Simulation summary

Crystal	Case	Method	Remark	Result
P in place of one N atom in the top plane of the N-terminated ε-TaN(10-11) surface	-	RPBE on rescaled rev-vdW-DF2 geometries	the same calculation in rev-vdW-DF2 missed its lab check on pure metals	substitution energy (P taken from gaseous PH3 minus 3/2 H2, N returned to gaseous NH3 minus 3/2 H2) -0.14 eV; segregation energy ΔE_seg referenced to a like site 4.8 Å beneath the surface (negative values favour this site) -2.97 eV
amorphous mixed oxide of indium, gallium and zinc in the atomic proportions 1:1:4	Zn atom (bonded to 5 O; 2.80 Å from the defect) at interstitial H (charge -1; as a hydroxyl; nearest metals Ga at 2.5 Å, In at 2.5 Å, In at 2.6 Å, In at 2.7 Å and Zn at 2.8 Å)	DFT (r2SCAN)	such values missed their lab check; a learned potential made the glass; it may ionize in a larger cell; metals trap two of the electrons, and in HSE06 such forms are almost never as stable as charge +1; includes a lasting rearrangement of the glass	QCC C_Q for Zn-67 8.8 MHz; electric-field-gradient (EFG) asymmetry η 0.83
TiN(111) with θ(O) = 1 at the next N sites and θ(H) = 1/3 on top of the O	MoCl5 adsorbed, in-plane cell area 0.93 nm²	r2SCAN+rVV10	includes a rearrangement of the surface	adsorption-induced change in cell dipole moment, positive with the positive end outward -1.27 e Å; ΔWF upon adsorption 2.46 eV; zero-point energy (ZPE) contribution to the adsorption energy -0.08 eV; harmonic adsorption entropy at 250 °C and 1 bar -189 J/(mol K)
clean Au(111) surface	recoil ejection of Au from the surface, recoil atom: outermost Au, Au–Au bonds to surface: 9, direction: outward normal, recoil energy: 4.587 eV, cell area: 0.87 nm², temperature: 0 K, trajectories: 1	r2SCAN molecular dynamics	-	potential energy change at 24.65 fs 0.23 eV; potential energy change at 51.46 fs 0.76 eV; potential energy change at 75.64 fs 1.38 eV; potential energy change at 108.41 fs 2.20 eV; potential energy change at 144.41 fs 2.94 eV; potential energy change at 192.41 fs 3.60 eV
oxygen interstitial defect in a-In-Ga-O, In/Ga = 2/1	site forming a peroxide in charge state 0, one O bonded to Ga (1.90 Å) and In (2.28 Å), the other to Ga (1.89 Å) and In (2.48 Å)	HSE06 (relaxed in HSE06)	a learned potential made the glass; not checked against measurements, and a related check on crystals missed; one site in one model; the glass itself moved as HSE06 relaxed it	(2-/0) thermodynamic transition level above the valence band edge 1.60 eV
aqueous cleavage of the Si-H bond of SiH-H on an edge of a ten-atom cage cut from silicon and capped with H, as on a (100) face (a cluster model of silicon) by OH⁻	3 additional explicit water molecules, 1 M etchant, associative mechanism	PBE0-D3(BJ)/SMD//B3LYP-D4	this method missed its lab check	ΔG of the reactant complex vs. separated reactants (25 °C) 29.3 kJ/mol; free energy of the Si–O bond-forming transition state TS1 relative to the isolated reactants at 25 °C 58.8 kJ/mol; Gibbs free energy at 25 °C of adduct intermediate Int1 referenced to the infinitely separated reactants 27.4 kJ/mol; G_rel(TS2) at 25 °C (Si–H bond rupture, isolated reactants = 0) 68.6 kJ/mol; relative free energy of the bond-cleaved second intermediate bearing a new group on its center (25 °C, sum of isolated reactants set to zero) 48.1 kJ/mol; Gibbs free energy of the product complex relative to the separated reactants at 25 °C -54.4 kJ/mol
GaAs (gallium arsenide)	Sb_Ga, defect charge +1, spin magnetic moment 1 μB	DFT (PBEsol)	from a small supercell, whose images affect the defect strongly	d_Sb–As (4 nearest As) 2.67 Å; longitudinal force constant ΦL(Sb–As) for the 4 As atoms nearest to Sb 5.3 eV/Å²
HF₂⁻-induced Si–Si cleavage of SiH(SiH₃)₂-SiH₃ in water (cluster model for Si)	3 additional explicit water molecules, 1 M etchant, associative mechanism	PBE0-D3(BJ)/SMD//B3LYP-D4	this method missed its lab check	ΔG of the reactant complex vs. separated reactants (25 °C) 32.5 kJ/mol; first transition-state Gibbs energy referenced to infinitely separated reactants (silicon–fluorine bond formation and 2 hydrogen transfers, 25 °C) 75.9 kJ/mol; G(adduct intermediate) − G(separated reactants) at 25 °C 71.5 kJ/mol; free-energy change at 25 °C on going from the separated reactants to the second transition state (in which Si–Si breaks and H is transferred) 121.4 kJ/mol; Gibbs free energy of the product complex relative to the separated reactants at 25 °C -16.6 kJ/mol